Relaxed structures from a DFT study of HfCp(NMe2)3 adsorbed on bare NiAl(110)

They can include metastable forms and reference structures, such as a clean host or a free molecule. Learned potentials proposed many of the starting structures, and made any amorphous part.

A slab (Al32C11H23HfN3Ni32), relaxed in r2SCAN+rVV10 with the first 32 atoms held:
102
Lattice="11.4299 0 0 -5.7149 8.0822 0 0 0 30" pbc="T T F"
Al 1.429 0 5
Al 4.286 0 5
Al 7.144 0 5
Al 10.001 0 5
Ni 0 2.021 5
Ni 2.857 2.021 5
Ni 5.715 2.021 5
Ni 8.572 2.021 5
Al -1.429 4.041 5
Al 1.429 4.041 5
Al 4.286 4.041 5
Al 7.144 4.041 5
Ni -2.857 6.062 5
Ni 0 6.062 5
Ni 2.857 6.062 5
Ni 5.715 6.062 5
Ni 0 0 7.021
Ni 2.857 0 7.021
Ni 5.715 0 7.021
Ni 8.572 0 7.021
Al -1.429 2.021 7.021
Al 1.429 2.021 7.021
Al 4.286 2.021 7.021
Al 7.144 2.021 7.021
Ni -2.857 4.041 7.021
Ni 0 4.041 7.021
Ni 2.857 4.041 7.021
Ni 5.715 4.041 7.021
Al -4.286 6.062 7.021
Al -1.429 6.062 7.021
Al 1.429 6.062 7.021
Al 4.286 6.062 7.021
Al 4.277 0.004 9.045
Al 7.141 0.003 9.041
Al 10.01 0.006 9.043
Ni 0.038 2.02 9.037
Ni 2.834 2.021 9.028
Ni 5.699 2.022 9.017
Ni 8.575 2.019 9.003
Al -1.421 4.036 9.037
Al 1.432 4.044 9.039
Al 4.276 4.036 9.044
Al 7.143 4.037 9.04
Ni -2.856 6.061 9.007
Ni 0.001 6.065 9.005
Ni 2.858 6.065 9.007
Ni 5.713 6.058 9.001
Al -4.282 8.079 9.037
Ni 0.043 0.024 10.945
Ni 5.708 0.002 10.947
Ni -2.852 4.04 10.941
Ni 0.032 4.016 10.941
Ni 5.708 4.042 10.946
Ni 2.858 8.081 10.947
Ni 2.823 0.016 10.957
Ni 2.824 4.026 10.957
Al 4.269 2.023 11.131
Al 7.146 2.018 11.113
Al 9.998 2.019 11.082
Al -1.424 6.054 11.098
Al 1.429 6.065 11.122
Al 4.289 6.071 11.098
Al 7.141 6.057 11.111
Al 1.457 2.018 11.694
H -2.833 7.235 13.549
H -0.442 3.399 13.63
H -0.703 1.135 13.749
H 6.119 3.683 13.671
H 3.991 4.856 13.657
H 0.647 0.009 13.836
H 5.313 0.205 13.779
N 1.219 2.064 13.767
H 1.113 4.193 13.773
C 0.536 3.338 14.123
C 0.293 0.981 14.182
C -2.376 7.554 14.476
C 4.631 0.027 14.601
H 6.306 2.195 14.605
C 5.87 3.193 14.623
C 3.869 4.475 14.68
N 4.438 3.141 14.811
H 2.796 4.484 14.906
Hf 2.971 1.832 15.202
H 0.384 3.413 15.207
H 0.163 0.964 15.273
H 6.349 3.774 15.426
H 4.348 5.179 15.376
C -2.959 7.505 15.768
C 4.841 0.338 15.966
H -3.943 7.125 16.002
H 5.72 0.802 16.386
C -2.028 8.037 16.69
N 2.161 2.581 16.927
H 0.896 0.916 17.24
H 3.414 4.26 17.157
C 1.179 1.86 17.711
C 2.594 3.753 17.662
H 3.535 0.075 17.751
H 0.259 2.449 17.842
H 1.772 4.474 17.79
H 1.56 1.626 18.718
H 2.942 3.479 18.669
